{"formula": "orthorhombic Sc2Mg2Hf3", "sg": "Cmmm, orthorhombic", "xc": "r2SCAN", "mean Bader effective charge QB of Sc [e]": 1.01, "mean Bader effective charge QB of Mg [e]": -0.35, "mean Bader effective charge QB of Hf [e]": -0.44}
{"formula": "orthorhombic Ni6Cu5Sn", "sg": "Cmmm, orthorhombic", "xc": "r2SCAN", "mean Bader effective charge QB of Ni [e]": -0.10, "mean Bader effective charge QB of Cu [e]": 0.01, "mean Bader effective charge QB of Sn [e]": 0.54}
{"formula": "triclinic C18H36B20Cu2", "sg": "P-1, triclinic", "xc": "r²SCAN+rVV10", "mean Bader effective charge QB of Cu [e]": 0.58, "mean Bader effective charge QB of B [e]": 0.82, "mean Bader effective charge QB of C [e]": -0.36, "mean Bader effective charge QB of H [e]": -0.31}
{"formula": "trigonal KLiPbCl6", "sg": "P312, trigonal", "xc": "r²SCAN+rVV10", "mean Bader effective charge QB of K [e]": 0.88, "mean Bader effective charge QB of Li [e]": 0.91, "mean Bader effective charge QB of Pb [e]": 1.78, "mean Bader effective charge QB of Cl [e]": -0.59}
{"formula": "monoclinic Sr2HfS4", "sg": "P21/m, monoclinic", "xc": "r²SCAN+rVV10", "mean Bader effective charge QB of Sr [e]": 1.57, "mean Bader effective charge QB of Hf [e]": 2.06, "mean Bader effective charge QB of S [e]": -1.30}
{"formula": "tetragonal NbPd2Cu", "sg": "I4/mmm, tetragonal", "xc": "r2SCAN", "mean Bader effective charge QB of Nb [e]": 1.39, "mean Bader effective charge QB of Pd [e]": -0.62, "mean Bader effective charge QB of Cu [e]": -0.14}
{"formula": "monoclinic Gd(CN2)Cl", "sg": "P21/m, monoclinic", "xc": "r2SCAN", "mean Bader effective charge QB of Gd [e]": 2.17, "mean Bader effective charge QB of C [e]": 1.80, "mean Bader effective charge QB of N [e]": -1.61, "mean Bader effective charge QB of Cl [e]": -0.74}
{"formula": "zincblende CdO", "xc": "r2SCAN", "mean Bader effective charge QB of Cd [e]": 1.20, "mean Bader effective charge QB of O [e]": -1.20}
{"formula": "monoclinic HfGa2Al6", "sg": "C2/m, monoclinic", "xc": "r2SCAN", "mean Bader effective charge QB of Hf [e]": 0.96, "mean Bader effective charge QB of Ga [e]": -0.87, "mean Bader effective charge QB of Al [e]": 0.13}
{"formula": "orthorhombic Rb2NiCo2S4", "sg": "Fmmm, orthorhombic", "xc": "r2SCAN", "mean Bader effective charge QB of Rb [e]": 0.82, "mean Bader effective charge QB of Ni [e]": 0.44, "mean Bader effective charge QB of Co [e]": 0.59, "mean Bader effective charge QB of S [e]": -0.81}
{"formula": "triclinic BaCa2ZnF8", "sg": "P-1, triclinic", "xc": "r2SCAN", "mean Bader effective charge QB of Ba [e]": 1.71, "mean Bader effective charge QB of Ca [e]": 1.69, "mean Bader effective charge QB of Zn [e]": 1.51, "mean Bader effective charge QB of F [e]": -0.83}
{"formula": "monoclinic VO(SeO4)", "sg": "C2/c, monoclinic", "xc": "r2SCAN", "mean Bader effective charge QB of V [e]": 2.26, "mean Bader effective charge QB of Se [e]": 3.02, "mean Bader effective charge QB of O [e]": -1.05}